First-principles data

Formula & Symmetry & Theory & Colour CIELAB (L*) & Colour CIELAB (a*) & Colour CIELAB (b*) & Colour CIELAB (C*) \\
\hline
rhombohedral BaSrPtZn & No. 160 & r²SCAN+rVV10 & 76 & 6 & 3 & 7 \\
tetragonal Ca2Co & No. 139 & r²SCAN & 76 & 2 & -3 & 4 \\
hexagonal WC & - & r²SCAN & 72 & 0.00 & -4 & 4 \\
YRh & Cmcm & r²SCAN & 81 & 0.00 & 2 & 2 \\
orthorhombic Pt4B & No. 68 & r²SCAN & 81 & -1 & 9 & 9 \\
orthorhombic Ca2In3Ge2 & No. 65 & r²SCAN & 85 & 0.00 & 7 & 7 \\
tetragonal TiNbMoGa & No. 99 & r²SCAN & 81 & 0.00 & 0.00 & 1 \\
monoclinic Ca3Pt2Ga4 & No. 12 & r²SCAN & 78 & -1 & 0.00 & 1 \\
hexagonal Pd6In2Bi & No. 189 & r²SCAN & 82 & -2 & 8 & 9 \\
tetragonal Hf2FeRh & No. 123 & r²SCAN & 77 & 1 & 4 & 5 \\
monoclinic Hf4PS5 & No. 12 & r²SCAN & 66 & 1 & 5 & 5 \\
Ge2SbO6 & C2/c & r²SCAN & 37 & -2 & -10 & 10 \\
cubic Rh2CuGa & No. 225 & r²SCAN & 78 & 0.00 & 1 & 1 \\
orthorhombic Zr3PdPt2Zn2Al & No. 38 & r²SCAN & 81 & -1 & 5 & 5 \\
rhombohedral CaZn3 & No. 166 & r²SCAN & 88 & -1 & 11 & 11 \\
tetragonal MgZrZn & No. 107 & r²SCAN & 76 & 6 & -2 & 6 \\
tetragonal LaPtGa2Si & No. 107 & r²SCAN & 79 & 0.00 & 4 & 4 \\
orthorhombic Pd5Pt2Al & No. 55 & r²SCAN & 86 & 1 & 4 & 4 \\
cubic AgZn7 & No. 225 & r²SCAN & 96 & 0.00 & 2 & 2 \\
tetragonal SrPdZnGe2 & No. 119 & r²SCAN & 70 & 1 & -9 & 10 \\
MgAg3ZnAl & Cmcm & r²SCAN & 87 & 1 & 2 & 2 \\
monoclinic LaY5Se6 & No. 12 & r²SCAN & 77 & 1 & 43 & 43 \\
orthorhombic Pd2B & No. 58 & r²SCAN & 70 & -2 & -3 & 4 \\
tetragonal Sc2MgAu3 & No. 123 & r²SCAN & 79 & 4 & 16 & 16 \\
orthorhombic Hf2Pd3Pt3 & No. 47 & r²SCAN & 82 & -1 & -1 & 1 \\
Pd2RuSe2 & Ibam & r²SCAN & 78 & 0.00 & 0.00 & 0.00 \\
tetragonal CaScCr2O8 & No. 119 & r²SCAN+U & 51 & 0.00 & -6 & 6 \\
rhombohedral SrMg2Zn9 & No. 166 & r²SCAN & 88 & -1 & -2 & 2 \\
tetragonal Rh2PdSi & No. 123 & r²SCAN & 82 & 1 & 4 & 4 \\
tetragonal La3MgAg4 & No. 123 & r²SCAN & 79 & 2 & 2 & 3 \\
tetragonal Mg3Pd2Ga & No. 123 & r²SCAN & 90 & -5 & 7 & 8 \\
Sc3Ni2Sn4 & C2/m & r²SCAN & 75 & -1 & -1 & 2 \\